Calculated properties

When Y2AuZn in Fm-3m, cubic is calculated with SCAN+rVV10, the volume is 22 Å³/atom.